First-principles data

LAK on r2SCAN geometries predicts that an O atom (neighbours Ga at 1.81 Å (which has 3 O), Ga at 1.86 Å (5 O), Zn at 2.00 Å (4 O); 3.15 Å from the defect) at an O vacancy (charge +1; the missing O was bonded to 2 Ga and 1 Zn; nearest metals Ga at 1.6 Å, Ga at 1.8 Å, Zn at 2.5 Å, Ga at 3.4 Å and Zn at 3.5 Å) in amorphous InGaZnO_x (In/Ga/Zn molar ratio 1/3/6) (remark: not checked against measurements; a learned potential made the glass; this form is never the stable one in HSE06) has an isotropic component of the ¹⁷O hyperfine tensor of -20.0 MHz, a smallest-magnitude principal value of the ¹⁷O hyperfine tensor of -7.9 MHz, a principal value of A(¹⁷O) with the second-largest magnitude of -8.4 MHz and a ¹⁷O hyperfine principal value (largest in magnitude) of -43.9 MHz.

hybrid DFT (HSE06) gives boron at an interstitial site in α-quartz SiO2 (charge +2, spin 1/2, about C1 symmetry, nucleus: Si with 4 O at 1.56 to 1.71 Å and 1 B at 2.33 Å, 2.33 Å from the atom with the most spin) (remark: this charge is never the stable one; the isotropic part lacks core polarization) a ²⁹Si Fermi contact term of -9.91 MHz and a ²⁹Si anisotropic hyperfine parameter b (with A∥ = a + 2b) of -0.54 MHz.

DFT (r2SCAN) predicts that a nitrogen-on-silicon antisite defect in β-Si3N4 (P6_3/m) (spin state with total moment 1 μB for defect charge 0 and 0 μB for defect charge -1, metastable form of the defect at charge -1) has a mass-weighted displacement ΔQ between charge states 0 and -1 of 1.39 amu^½ Å and a max. atomic displacement, 0/-1 of 0.26 Å.

detailed balance with unit sticking on RPBE//rev-vdW-DF2 predicts that the AlF2I adsorbate on the Al/Co-terminated CoAl(110) facet (remark: the same calculation in rev-vdW-DF2 missed its lab check on binding energies; a pose with a barely broken bond is lower; some starts fell apart, so it may be short-lived) has a log10(k_des/s⁻¹) at 200 °C of 6.4, a log10(k_des/s⁻¹) at 300 °C of 8.4 and a log10(k_des/s⁻¹) at 400 °C of 9.7.

DFT (r2SCAN) gives one hydrogen atom at an oxygen vacancy site in amorphous InGaZnO4 with a low density of 5.53 g/cm³ (charge +1, H coordinated by Zn at 1.82 Å and In at 1.90 Å, nearest-neighbour O of H at 2.58 Å) (remark: a learned potential made the glass; this method's wavenumbers just missed their lab check) a frequency of the highest harmonic H mode of 1222 cm^-1 and a Bader charge of H of -0.42 e.

DFT (PBEsol) predicts that the band of the Ge-H stretch of GeH bonded to Ge and two Si (one mode per cell) at the reacting site before the step GeH3* → GeH* + H2(g) (at two bonded surface atoms (Ge-GeH3 and Ge-H)) on H/Si(110) (H-capped everywhere but the reacting site) (lateral cell size 1.3 nm²) has a ⟨d⟩ of the stretching bonds of 1.549 Å.

LAK with a full core hole on r2SCAN geometries gives an O atom (of a hydroxyl; neighbours Zn at 2.07 Å (which has 4 O), In at 2.22 Å (5 O); H at 0.998 Å; 1.0 Å from the defect) at interstitial H (charge +1; as a hydroxyl; nearest metals Zn at 2.5 Å, In at 2.6 Å, Ga at 2.7 Å, In at 2.8 Å and Zn at 2.9 Å) in amorphous In-Ga-Zn oxide (In:Ga:Zn = 1:1:4) (1 eV broadening, energy scale calibrated to ZnO's measured peak) (remark: not checked against measurements; a learned potential made the glass) an O K-edge XANES peak height (absolute cross section, peak 1 of 4) of 0.70 Mb, a peak absorption cross section at the oxygen K edge (2nd peak out of 4) of 0.71 Mb, an absolute height of the 3rd of 4 oxygen K-edge absorption peaks of 1.40 Mb and an oxygen K-edge X-ray absorption cross section at peak 4 of 4 of 0.42 Mb.

r2SCAN on HSE06 geometries gives an oxygen vacancy in rutile TiO2 (P4_2/mnm) (charge +1, spin 1/2, about Cs symmetry, nucleus: O with 3 Ti at 1.87 to 1.99 Å, 1.99 Å from the atom with the most spin) (remark: the defect's images may have set the spin's place; its structure isn't quite that of the measured centre; in a test radical the isotropic part was over 25% off the all-electron value) an a_iso(¹⁷O) of 4.57 MHz and a ¹⁷O dipolar hyperfine coupling T (A∥ = a_iso + 2T) of -2.46 MHz.

optB88-vdW//r2SCAN+rVV10 gives bis(ethylcyclopentadienyl)ruthenium adsorbed on a full inhibitor layer of butylphosphonic acid (bound by BuPO3H2 + OH* → PC4H10O3* + H2O; 4.5 per nm²) on hydroxylated ZrO2(-111) in the monoclinic phase, with 4.5 bridging OH/nm² (lateral cell area: 1.33 nm²) (remark: not checked against measurements; the reference layer relaxed to a lower form) a molecular adsorption energy, E(surface + molecule) − E(surface) − E(molecule) of -1.09 eV.

RPBE//rev-vdW-DF2 predicts that Ru(EtCp)2 adsorbed on Ru(0001) (remark: the same calculation in rev-vdW-DF2 missed its lab check) has a ΔE_ads (negative for stable adsorption) of 0.58 eV and a ΔE_f (vs. Ru(s), CH4(g), H2(g)) of 16.57 eV.

LAK + Landauer transport predicts that (110)-twinned MnP-type NiSi with Si replaced by Ag at the twin boundary (GB solute coverage = 2.94 atoms nm⁻²) (remark: the same calculation in r2SCAN missed its lab check on pure metals' clean boundaries; may not be converged) has an impurity-induced excess boundary resistance (resistance × area) of 0.73 fΩ m², an AR of 1.91 fΩ m², an average probability of electron reflection of 53.4 % and a Landauer–Büttiker conductance per unit area of 0.2792 ×10¹⁵ S/m².

transition-state theory on ωB97M-V//r2SCAN+rVV10 predicts that the reaction O-H* + Mo(NtBu)2(NMe2)2 → O-Mo(NtBu)2(NMe2)* + HNMe2 (Mo(NtBu)2(NMe2)2 = bis(tert-butylimido)bis(dimethylamido)molybdenum) at a full inhibitor layer of ethanol (bound by EtOH + OH* → C2H5O* + H2O; 5.4 per nm²) on OH-terminated amorphous Al2O3 (7.2 OH nm⁻²) (10 Pa gas pressure, 1.11 nm² cell) (remark: not checked against measurements; a surface atom is drawn up, over an unknown barrier; an unconfirmed saddle; crowded by its periodic images; one patch of a glass that a learned potential made; the separated products may be too high; the slab has a lower form; with estimated vibrations) has a lg(r_net / s⁻¹) per site, competing pathways excluded, T = 150 °C of -26.7, a lg(r_net / s⁻¹) per site, competing pathways excluded, T = 250 °C of -22.7 and a lg(r_net / s⁻¹) per site, competing pathways excluded, T = 350 °C of -19.9.

RPBE-D3//r2SCAN+rVV10 predicts that PH3 on an initially clean (100) surface of MgO (0.71 intact molecules per nm²) (remark: not checked against measurements) has a binding energy to the surface (negative if bound) of -0.37 eV.

HSE06 on r2SCAN geometries gives an additional potassium atom in the amorphous InGaZnO4 matrix (net charge +1, mean of the cells) (remark: not checked against measurements; a learned potential made the glass; a lower path may be missing) a migration barrier over 10 Å from the lowest-energy site of 3.09 eV.

ωB97M-V without VV10//ωB97X-D3(BJ) predicts that gaseous CuCp(thf) (name: (cyclopentadienyl)(tetrahydrofuran)copper) (remark: not checked against measurements) has a mean static electronic polarisability of 18.9 Å^3.

scalar-relativistic r2SCAN predicts that an isolated pair of neutral Si and Fe atoms (lowest electronic state found, positive if the Fe end is positive) has a μ at 1.8 Å separation of 1.45 D and a μ at 2 Å separation of 1.76 D.

PBE0-D3(BJ) on r2SCAN+rVV10 geometries gives the reaction La-O + H2O → La-OH + H-O of one molecule with one La-O bond in amorphous LaAlO3 (at one 2.5 Å bond picked as typical, with the attacked La bonded to 8 O, and the leaving O to 1 Al and 3 La at angles of 92°, 98° and 104° to the bond) (remark: the same calculation in r2SCAN+rVV10 missed its lab check on reaction energies; a learned potential made the glass; other bonds change too; the search is unsure in glasses with a metal; the attacked bond doesn't fully break) a reaction energy relative to the gas-phase molecule and the pristine glass (negative = exothermic) of -0.25 eV.

LAK on r2SCAN geometries gives Ge-substituted 3C-SiC (F-43m, 0.926% of the Si sublattice, dopant concentration 4.5×10²⁰ cm⁻³) (neutral dopants on a regular lattice, r2SCAN cell of the dopant-free crystal, SOC off) (remark: not checked against measurements) a number of free carriers per dopant atom in the host bands of 0.00.

detailed balance with unit sticking on optB88-vdW//rev-vdW-DF2 gives cyclo[CH2CH2CH2CH2CH2CH2CHCH](ads) on Cu(111) (remark: the same calculation in rev-vdW-DF2 missed its lab check on binding energies) a log10(k_des/s⁻¹) at 200 °C of 8.2, a log10(k_des/s⁻¹) at 300 °C of 9.7 and a log10(k_des/s⁻¹) at 400 °C of 10.7.

r2SCAN-D4//ωB97X-D3(BJ) predicts that the gas-phase dissociation Te(SiH3)Cl → Te(SiH3) + Cl (remark: not checked against measurements) has a dissociation energy at 0 K of 2.50 eV.

r2SCAN+rVV10 predicts that a free-standing (11-20) film of 10 cation layers cut from wurtzite (P63mc) ZnO (with 1 × (O replaced by NH) on each face per 29 Å² cell) (remark: not checked against measurements; sensitive to the arrangement of H; the k-mesh can miss a band edge) has an ionization energy averaged over both surfaces of 5.30 eV, a depth of the conduction band minimum below the vacuum level, averaged over both faces of 3.94 eV and a calculated electronic band gap (counting any surface states) of 1.37 eV.

LAK gives Zr2Cd (I4/mmm) (r2SCAN structure) a resistivity–mean free path product for transport along a, constant-λ approximation of 12.1 ×10⁻¹⁶ Ω m², a product of bulk resistivity and electron mean free path for current along c, with constant mean free path of 18.9 ×10⁻¹⁶ Ω m² and a resistivity scaling figure of merit ρλ (constant-λ approximation, from orientation-averaged σ) of 13.7 ×10⁻¹⁶ Ω m².

optB88-vdW//r2SCAN+rVV10 gives an inhibitor layer of acetic acid (bound by AcOH → C2H3O2* + ½ H2) on bare W(110) (1.48 nm² cell) (remark: r2SCAN+rVV10 missed its lab check on layers' densities and losses) a reaction energy per additional molecule on increasing the coverage from 0 to 0.7 nm⁻² of -2.20 eV, a reaction energy per additional molecule on increasing the coverage from 0.7 to 1.3 nm⁻² of -2.25 eV, a reaction energy per additional molecule on increasing the coverage from 1.3 to 2.7 nm⁻² of -2.28 eV, a reaction energy per additional molecule on increasing the coverage from 2.7 to 3.4 nm⁻² of -2.36 eV, a reaction energy per additional molecule on increasing the coverage from 3.4 to 4 nm⁻² of -2.44 eV and a reaction energy per additional molecule on increasing the coverage from 4 to 4.7 nm⁻² of -2.35 eV.

LAK on r2SCAN geometries gives a Ga atom (bonded to 5 O; 3.36 Å from the defect) at an O vacancy holding two H (charge 0; as two H on metals; the missing O was bonded to 4 Ga; nearest metals Ga at 1.8 Å, Ga at 2.1 Å, Ga at 2.2 Å, Ga at 2.3 Å and Ga at 3.2 Å) in amorphous-phase Ga2O3 (remark: such values missed their lab check; a learned potential made the glass) a NQCC C_Q for Ga-71 of -15.6 MHz.